First-principles data

crystal & space group & system & functional & remark & substitution energy [eV] \\
\hline
HfCuSn & I4/mmm & Bi substituting for Sn, 1 in 10 & MACE-MPA-0 (machine-learned potential) & - & 0.7 \\
Mg2Pt6B & Fm-3m, No. 225 & calcium incorporated on the magnesium sublattice, 1 in every 8 substituted & r²SCAN+SOC & doubtful: it includes the strain energy of another functional's geometry & -0.4 \\
SrZn2Al5 & Immm, No. 71 & cadmium incorporated on the aluminum sublattice (7-fold site), 1 in every 20 substituted & MACE-MPA-0 (machine-learned potential) & - & 0.1 \\
SrCu3O4 & Pm-3n, No. 223 & gallium incorporated on the copper sublattice, 1 in every 12 substituted & DFT-PBEsol & - & -1.7 \\
Mg3CdS4 & P-43m & Hg substituting for Cd, 1 in 8 & DFT-r2SCAN & - & 1.2 \\
stannite Cu2CdGeSe4 & I-42m & Al substituting for Ge, 1 in 4 & DFT-HSE06 & doubtful: it includes the strain energy of another functional's geometry & -1.0 \\
Ni2AgAl3 & P3m1, No. 156 & copper incorporated on the nickel sublattice (6-fold site), 1 in every 8 substituted & MS-PBEl & doubtful: it includes the strain energy of another functional's geometry & 0.6 \\
AgSnBi & F-43m, No. 216 & calcium incorporated on the silver sublattice, 1 in every 8 substituted & TM & doubtful: it includes the strain energy of another functional's geometry & -0.5 \\
1T-PtSe2 & P-3m1 & Zr substituting for Pt, 1 in 9 & rev-vdW-DF2 & doubtful: it includes the strain energy of another functional's geometry & -2.1 \\
Hf3InN & Cmcm & Pb substituting for In, 1 in 6 & DFT-r2SCAN & - & 0.5 \\
tungsten diphosphide & C2/m, No. 12 & tantalum incorporated on the tungsten sublattice, 1 in every 12 substituted & DFT-r2SCAN & - & -0.9 \\
KGaH & C2/m, No. 12 & cesium incorporated on the potassium sublattice, 1 in every 24 substituted & DFT-HSE06 & doubtful: it includes the strain energy of another functional's geometry & 0.0 \\
TaW2MoP4 & P3m1 & B substituting for P (next to 3 Mo and 3 W), 1 in 16 & DFT-r2SCAN & - & 0.7 \\
Na5CuO2Te & P4/mmm, No. 123 & antimony incorporated on the tellurium sublattice, 1 in every 4 substituted & N12 & doubtful: it includes the strain energy of another functional's geometry & 2.3 \\
Ag2In2Se3Te & C2, No. 5 & bromine incorporated on the tellurium sublattice, 1 in every 4 substituted & optPBE-vdW & - & -0.3 \\
Mg2ScTaO6 & R3 & Zr substituting for Sc, 1 in 4 & DFT-PBEsol & - & 2.0 \\
monoclinic Cu2SiS3 & Cc, No. 9 & tin incorporated on the silicon sublattice, 1 in every 6 substituted & PET-MAD-S 1.6 (machine-learned potential) & - & 0.9 \\
Pb7F12Br2 & P-6, No. 174 & bismuth incorporated on the lead sublattice (4-fold site), 1 in every 14 substituted & r²SCAN+rVV10 & doubtful: the cell's symmetry or starting geometry may have kept it from a lower structure & 2.2 \\
AgCuInGaSe4 & I-4, No. 82 & zinc incorporated on the copper sublattice, 1 in every 4 substituted & PBEsol+D3(BJ) & doubtful: it includes the strain energy of another functional's geometry & 0.0 \\
Al6N5P & P31m, No. 157 & germanium incorporated on the phosphorus sublattice, 1 in every 6 substituted & DFT-r2SCAN & - & 3.9 \\
Cd6HgS4Se3 & R3m, No. 160 & zinc incorporated on the cadmium sublattice (site 4 of 6), 1 in every 18 substituted & DFT-PBEsol & - & -0.3 \\
Sr3PtPd8 & C2/m & Cd substituting for Pd (7-fold site), 1 in 24 & DFT-PBEsol & - & -0.2 \\
Zr6RuBi2 & P31m, No. 157 & tantalum incorporated on the zirconium sublattice (13-fold site), 1 in every 18 substituted & DFT-r2SCAN & - & 1.5 \\
calcium orthostannate & Pbam, No. 55 & indium incorporated on the calcium sublattice, 1 in every 8 substituted & AM05 & doubtful: it includes the strain energy of another functional's geometry & 4.6 \\